| formula | space group | case | theory | remark | result |
|---|---|---|---|---|---|
| CoSi(100) slab, Co/Si-terminated, with adsorbed atomic I | - | - | r2SCAN+rVV10//rev-vdW-DF2 | the same calculation in rev-vdW-DF2 missed its lab check; the slab's lower magnetic state isn't used | chemisorption or physisorption energy (negative if bound) -2.79 eV; reaction energy of formation from gaseous HI and gaseous H2 -1.70 eV |
| t-HfO2 (P42/nmc) | - | clamped to the polar phase's (001) plane at -2% biaxial strain, in its own lowest orientation | r2SCAN+rVV10 | not checked against measurements | minimum pseudocubic lattice parameter 4.918 Å; length of the middle pseudocubic axis 5.126 Å; length of the longest pseudocubic cell edge 5.197 Å |
| R-stacked 2L-MoSe2 halfway along the sliding coordinate connecting the AbA BcB and AbA CaC states | - | at -1% biaxial strain, sites lettered from the bottom, anions in capitals | optB86b-vdW | not checked against measurements; sensitive to the choice of valence shells | total energy relative to the AbA BcB configuration 15.95 meV per unit cell; distance from the top atomic plane of the lower layer to the bottom atomic plane of the upper layer 3.306 Å |
| aqueous conversion of [VO(C3H2O4)(OH)(H2O)2] (distorted octahedral, singlet, ligand bound by 2 carboxyl O) to [VO2(C3H3O4)(H2O)2] (trigonal bipyramidal, singlet, ligand bound by 1 carboxyl O, protonated at carboxyl O) | - | balanced by liquid water; ligand, in any protonation state: malonate | r2SCAN-D4/SMD//B3LYP-D4 with no outer waters | not checked against measurements | change in standard Gibbs free energy at 25 °C 13.2 kJ/mol |
| sinoite (Si2N2O) | - | P_Si–H_i complex, charge -1, spin 1/2, about C1 symmetry, nucleus: Si with 1 O at 1.64 Å and 3 N at 1.70 to 1.72 Å, 2.73 Å from the atom with the most spin | PBEsol on HSE06 geometries | this charge is never the stable one; the isotropic part lacks core polarization | ²⁹Si Fermi contact term -21.7 MHz; ²⁹Si anisotropic hyperfine parameter b (with A∥ = a + 2b) -1.93 MHz |
| Rh(111) with adsorbed BH2F | - | - | rev-vdW-DF2 | some starts fell apart, so it may be short-lived | B–H bond distance in the adsorbate 1.20 Å; B–F bond distance in the adsorbate 1.33 Å |
| amorphous InGaZnO4 of low density (5.24 g/cm³) | - | O atom (bonded to 2 In and 1 Zn; 3.64 Å from the defect) at interstitial H (charge +1; as a hydroxyl; nearest metals Ga at 2.3 Å, Zn at 2.5 Å, In at 2.6 Å, Ga at 2.8 Å and Zn at 3.4 Å) | r2SCAN | such values missed their lab check; a learned potential made the glass; includes a lasting rearrangement of the glass | ¹⁷O quadrupole coupling C_Q (eQV_zz/h) 4.19 MHz; EFG asymmetry parameter η 0.15 |
| gaseous RuO2F2 | - | name: difluorodioxoruthenium | B2GP-PLYP-D3(BJ)//ωB97X-D3(BJ) | not checked against measurements; spin-contaminated | vertical IP 11.98 eV; first adiabatic ionization energy 11.14 eV |
| MoOCl4 adsorbed on bare cubic TaN(100), distorted | - | coverage 0.65 per nm², reacted: split into MoCl4 (on N and Ta) and O (on Ta), 1 Mo-O bond opened | r2SCAN+rVV10 | this method missed its lab check; the thin slab distorts; the surface is metastable, as it has a lower form; other products may be lower | reactive chemisorption energy, gas-phase reference (negative = exothermic) -7.76 eV |
| brookite TiO2 with 1 Ba for Ti and 1 O vacancy in 16 formula units | - | lowest arrangement found, stress-free, space group P1 | r2SCAN+rVV10 | not checked against measurements; the brookite cell is partly reconstructed; the brookite cell's phonons weren't tested | smallest of the lattice parameters a, b and c 5.156 Å; intermediate lattice parameter 5.460 Å; longest cell parameter 9.314 Å; V/Z 32.78 Å^3; maximum atomic displacement from ideal positions 1.18 Å |
| α-quartz SiO2 | - | point defect P_O, net spin 0 μB at charge +5 and 1 μB at charge +4 | DD-r2SCAN | it has rearranged away from the named sites; an unsure charge correction; one vibration describes it poorly; such values missed their lab check | Huang–Rhys factor on the q = +5 potential energy surface, starting from the q = +4 structure 41; effective phonon energy at charge +5, +5/+4 configuration coordinate 41 meV; Huang–Rhys factor on the q = +4 potential energy surface, starting from the q = +5 structure 130; effective phonon energy at charge +4, +5/+4 configuration coordinate 23 meV; emission FWHM at 0 K for electron capture in charge state +5 0.67 eV; FWHM at 0 K of the luminescence from hole capture by a centre of charge +4 0.53 eV |
| layer of atomic O on the stepped Ir(211) surface | - | 9.6 O atoms/nm² | RPBE on rescaled rev-vdW-DF2 geometries | the same calculation in rev-vdW-DF2 missed its lab check on pure metals | mean adsorption energy per O atom (O taken from gaseous H2O minus H2, negative if exothermic) 0.97 eV |
| elementary step SiHCl* → SiCl* + H* on the Ni-terminated (100) surface of δ-Ni2Si (axes b < a < c) | - | - | harmonic transition-state theory on rev-vdW-DF2 | this method missed its lab check on barriers | decadic logarithm of the forward rate coefficient in s⁻¹ at 200 °C 11.1; decadic logarithm of the forward rate coefficient in s⁻¹ at 300 °C 11.5; decadic logarithm of the forward rate coefficient in s⁻¹ at 400 °C 11.8; log10(k_rev/s⁻¹) at 300 °C, per site at unit coverages 12.0 |
| slab model of the orthorhombic Pca21 HfO2 (001) surface (free-standing, 6 cation layers) | - | polar axis c, 1×2 cell, with 2 × (OH⁻ added on the positive face and H⁺ added on the negative face), doped with 1 Zr for Hf per 52 Å² cell, dopants in the outermost cation layer at the polarization's negative face | LDA on r2SCAN+rVV10 geometries | not checked against measurements | solution energy (taking up monoclinic ZrO2 and giving off monoclinic HfO2) -0.144 eV per Zr |
| the gas-phase reaction Hf(N(CH3)2)3Cp + SiH3OH → Hf(N(CH3)2)2(OSiH3)Cp + HN(CH3)2 | - | second reactant: a molecular model of a lone silanol, in its smallest model; surface modeled: silica | PBE0-D3(BJ)//ωB97X-D3(BJ) | not checked against measurements | H(products) − H(reactants) at 298 K -93.1 kJ/mol |
| 2H-WSe2 | P63/mmc | Ge on Se's site | DD-RSH-CAM | - | zero-phonon transition energy for electron capture by the q = 0 defect 1.01 eV; lattice relaxation energy for electron capture by the 0 charge state 0.31 eV; mean energy of the phonons coupled to electron capture by a center of charge 0 21 meV; lower limit of the Huang-Rhys parameter for electron capture at q = 0 14.6; classical barrier height Eb for radiationless electron capture at defect charge 0 0.39 eV; PL peak position for radiative electron capture by the 0 charge state 0.70 eV |
| gas-phase dissociative electron attachment e⁻ + SiCl3(NEt2) → SiCl3⁻ + NEt2 | - | - | ωB97M-V//ωB97X-D3(BJ) | not checked against measurements | thermodynamic threshold (T = 0 K) 1.19 eV |
| Pca2₁ Hf0.5Zr0.5O2 with 12.5% Y on cation sites, compensated by vacancies on 3.12% of O sites | - | (111) film at +2% biaxial strain, one quasi-random Hf14Zr14Y4O62 cell, single domain, axis 1 the long one and 3 along the polarization as counted from fluorite | r2SCAN+rVV10 | not checked against measurements; the polar phase is strongly distorted | e33 -0.39 C m⁻²; e31 -1.00 C m⁻²; e32 -1.37 C m⁻²; e15 0.09 C m⁻²; e24 0.90 C m⁻² |
| third intermediate in the aqueous cleavage of the Si-F bond of SiF3-F by NH3 | - | 3 further explicit waters, etchant at 1 mol/L, associative path; at this point: adduct | ωB97M-V/SMD//B3LYP-D4 | - | Si-F Wiberg bond order (bond to the leaving group) 0.52; IAO charge on the central Si atom 1.99 e; leaving F atom charge (IAO) -0.60 e |
| Pca2₁ HfO2 with 6.25% Gd on cation sites, compensated by vacancies on 1.56% of O sites | - | (001) film at +1% biaxial strain, one quasi-random Hf30Gd2O63 cell, single domain, axis 1 the long one and 3 along the polarization as counted from fluorite | r2SCAN+rVV10 | not checked against measurements | C11 334 GPa; C22 382 GPa; C33 370 GPa; C23 119 GPa; C13 99 GPa; C12 121 GPa |
| pair of neutral Cs and Pt atoms in vacuum | - | lowest electronic state found, head-on collision, by centre-of-mass energy | scalar-relativistic ωB97M-V | not checked against measurements; lacks spin-orbit coupling, which matters here | r_min(E = 1 eV) 1.981 Å; r_min(E = 3 eV) 1.896 Å; r_min(E = 10 eV) 1.733 Å; r_min(E = 30 eV) 1.529 Å; r_min(E = 100 eV) 1.270 Å |
| AlN | F-43m | B on Al's site at the intrinsic stacking fault on (111), charge 0, relative to its site in the bulk | PBEsol on rescaled r2SCAN geometries (VASP) | not checked against measurements | segregation energy in a hexagonally stacked layer 0.3 Å from the fault centre towards the cation face -0.077 eV; relative energy of the site in a hexagonally stacked layer 2.2 Å from the fault centre towards the anion-terminated face -0.056 eV |
| an O vacancy holding two H in amorphous Ga-Zn oxide (Ga:Zn = 2:1) | - | mean over sites | DD-PBE0 | a learned potential made the glass; not checked against measurements | reaction energy per H for filling the vacancy from H2 gas (negative = favorable), charge state 0 when empty and 0 when filled, Fermi level at the CBM 0.05 eV; reaction energy per H for filling the vacancy from H2 gas (negative = favorable), charge state +2 when empty and 0 when filled, Fermi level at the CBM -1.00 eV |
| an adlayer of acac on Al/Ni-terminated NiAl(110) | - | 0.94 nm² cell, acac: acetylacetonate | rev-vdW-DF2 | not checked against measurements; the surface itself rearranges; at best metastable in rev-vdW-DF2; may be far too high, as forms that rebuild the surface were set aside | ΔEf per adsorbate at θ = 5.3 nm⁻² (ref. CH4(g), H2O(g), H2(g)) 5.26 eV |
| Si-Br cleavage by H2O(l) in SiH3-Br | - | 3 further explicit waters, in pure water, associative path | DLPNO-CCSD(T)/CBS//B3LYP-D4 plus ωB97M-V/SMD solvation | this method missed its lab check | ΔG of the reactant complex vs. separated reactants (25 °C) 22.9 kJ/mol; G(adduct intermediate) − G(separated reactants) at 25 °C 10.9 kJ/mol; Gibbs free energy of TS2 (Si–Br bond cleavage with H transfer) relative to the separated reactants at 25 °C 21.7 kJ/mol; G(product complex) − G(separated reactants) at 25 °C -14.9 kJ/mol |
| the reaction CH3CH* → CH3C* + H* on Si-terminated hexagonal MoSi2(10-11) | - | - | harmonic transition-state theory on RPBE//rev-vdW-DF2 | - | decadic logarithm of the forward rate coefficient in s⁻¹ at 200 °C 4.0; decadic logarithm of the forward rate coefficient in s⁻¹ at 300 °C 5.6; decadic logarithm of the forward rate coefficient in s⁻¹ at 400 °C 6.7; log10(k_rev/s⁻¹) at 300 °C, per site at unit coverages 8.7 |
| EtI adsorbed on hydroxylated α-Al2O3(0001), with 15.3 bridging OH per nm² | - | coverage 0.73 per nm², intact | r2SCAN+rVV10 | - | d_min(H···I) for O-H···I hydrogen bonds donated by the surface 2.71 Å; maximum change in I–C bond length upon adsorption 0.010 Å; maximum change in C–H bond length upon adsorption 0.009 Å; largest Δd(C-C) on adsorption 0.000 Å |
| Si-N bond-breaking reaction in wet etching of silicon nitride by aqueous HF plus H3O⁺ (cluster model Si(NH2)(OH)2-NHSiH3) | - | 3 further explicit waters, etchant at 1 mol/L, its parts already together, associative path | ωB97M-V/SMD//B3LYP-D4 | this method missed its lab check | ΔG of the reactant complex vs. separated reactants (25 °C) -20.0 kJ/mol; relative Gibbs energy of TS1 (Si-F formation, 25 °C, separated reactants taken as zero) -10.2 kJ/mol; Gibbs energy change from the separated reactants to the first intermediate (adduct) at 25 °C -56.5 kJ/mol; Gibbs free energy of the second transition state (H transfer) relative to the separated reactants at 25 °C -49.0 kJ/mol; ΔG(IM2) relative to isolated reactants (adduct, T = 25 °C) -78.8 kJ/mol; G(product complex) − G(separated reactants) at 25 °C -116.1 kJ/mol |
| non-crystalline In–Ga–Zn oxide with [In]:[Ga]:[Zn] = 2:1:1 | - | O atom (neighbours Zn at 1.92 Å (which has 4 O), Zn at 1.95 Å (4 O), In at 2.15 Å (6 O), Ga at 2.19 Å (5 O); 3.09 Å from the defect) at an O vacancy holding one H (charge +1; as H on metal; the missing O was bonded to 1 Ga and 2 Zn; nearest metals Ga at 1.9 Å, Zn at 2.0 Å, Zn at 2.8 Å, Zn at 3.0 Å and Zn at 3.3 Å) | HSE06 on r2SCAN geometries | such values missed their lab check; a learned potential made the glass | ¹⁷O quadrupole coupling C_Q (eQV_zz/h) 2.13 MHz; EFG asymmetry parameter η 0.72 |
| regular Si-Si bond near the interface of SiO2 on relaxed Si0.25Ge0.75(001) | - | 0.7 Å into the Si0.25Ge0.75 from interface 2, total charge +1, reaction: Si-H-Si → Si-Si + H on a nearby anion | r2SCAN + harmonic transition-state theory | one path at one site in one model; only H's modes are counted; no tunnelling; not checked against measurements | KIE (kH/kD) of the forward reaction at 125 °C 2.1; KIE (kH/kD) of the forward reaction at 400 °C 1.7 |
| zinc-blende gallium phosphide | F$\bar{4}$3m, cubic | technetium substitutional on gallium, net spin 0 μB at charge 0 and 1 μB at charge -1 | HISS | such values missed their lab check | emission FWHM at 0 K for electron capture in charge state 0 0.15 eV; FWHM at 0 K of the luminescence from hole capture by a centre of charge -1 0.16 eV |
| electron ionization of gaseous BCl2(NH2) with neutral loss of BCl2 to leave NH2⁺ and 2 free electrons | - | - | r2SCAN-D4//ωB97X-D3(BJ) | not checked against measurements | thermodynamic threshold (T = 0 K) 16.53 eV |